According to r²SCAN+rVV10, MoS2(0001) (P6_3/mmc) deposited on ZnO(0001)A (P6_3mc) has a work of separation (WoS) of 0.626 J/m2, a minimum interfacial distance of 2.60 Å and an interfacial dipole of -0.287 eV.

According to r²SCAN+rVV10, Na2S5(011) (Pnma) deposited on Cu2ZnSnS4(001) (I-4) has a minimum interfacial distance of 2.08 Å.

According to r²SCAN+rVV10, Fm-3m Al(111) on Fm-3m PbPo(100) has a minimum interfacial distance of 2.97 Å and an interfacial dipole of 0.0315 eV.

According to r²SCAN+rVV10, TiSi2(010) (Cmcm) deposited on ZnSb(100) (Pbca) has a minimum interfacial distance of 2.51 Å and an interfacial dipole of -1.22 eV.

According to r²SCAN+rVV10 with HSE06 band edges, La2O2S(0001) (P-3m1) on La3TaO7(110) (Cmcm) has a hole barrier from the film into the substrate of 0.305 eV and an electron barrier from the substrate into the film of -0.540 eV.

According to r²SCAN+rVV10, Pnnm Zr2Se(100) on P6/mmm YSi2(11-20) has a work of separation (WoS) of 1.57 J/m2, a minimum interfacial distance of 2.61 Å and a work function difference (film minus the substrate) of 0.147 eV.

According to r²SCAN+rVV10, AlN(11-20) (P6_3mc) deposited on BiVO4(010) (C2/c) has a work of separation (WoS) of 2.41 J/m2, a minimum interfacial distance of 1.80 Å and an interfacial dipole of -0.915 eV.

At the r²SCAN+rVV10 level, Fm-3m Pd(111) on C2/c Cu6Sn5(100) shows a work of separation (WoS) of 3.22 J/m2, a minimum interfacial distance of 2.50 Å and a work function difference (film minus the substrate) of 0.708 eV.

According to r²SCAN+rVV10, MnGa(001) (P4/mmm) deposited on Ru(0001) (P6_3/mmc), coincidence cell 3 has a work of separation (WoS) of 4.64 J/m2 and a minimum interfacial distance of 2.47 Å.

At the r²SCAN+rVV10 level, Pt(100) (Fm-3m) deposited on CdSe(100) (F-43m) shows a minimum interfacial distance of 2.44 Å and an interfacial dipole of -0.405 eV.

At the r²SCAN+rVV10 level, the Ti2CCl2–single-layer phosphorene interface shows a work per unit area to rigidly separate the interface of 0.260 J/m2, an interface distance d of 3.45 Å, a WF of the contact of 4.65 eV and a sheet-induced vacuum level shift of 0.0873 eV.

According to r²SCAN+rVV10, Pt2Si(112) (I4/mmm) deposited on FeCo(110) (Pm-3m) has a work of separation (WoS) of 3.99 J/m2, a minimum interfacial distance of 2.49 Å and a work function difference (film minus the substrate) of 0.323 eV.

At the r²SCAN+rVV10 level, P-3m1 TiSe2(0001) on C2/m Sc2Si2O7(110) shows a minimum interfacial distance of 3.01 Å and an interfacial dipole of -0.113 eV.

According to r²SCAN+rVV10, Lu(0001) (P6_3/mmc) deposited on Sc2Si2O7(110) (C2/m) has a minimum interfacial distance of 2.12 Å and an interfacial dipole of 0.207 eV.

According to r²SCAN+rVV10 with HSE06 band edges, BeSe(110) (F-43m) on K2Se(110) (Fm-3m), coincidence cell 2 has a hole barrier from the film into the substrate of -0.277 eV and an electron barrier from the substrate into the film of 0.0979 eV.

At the r2SCAN level, the (021) facet of InB3O6 [C2] shows a γ_surf of 0.9 J/m2.